When diffusive transport of silicon along the Cu(111)/TiN(111) coincidence interface (TiN terminated by N) (4:3 coincidence cell, rotation angle 30°, TiN strained by -2.4% and -2.4%) is calculated with DFT (PBEsol) (remark: the same calculation in r2SCAN missed its lab check; an idealized interface), the energy of the substitutional Si above the most stable state of Si there is 0.00 eV and the energy of the pair of substitutional Si and a vacancy on Cu sites above the most stable state of Si there is 0.38 eV.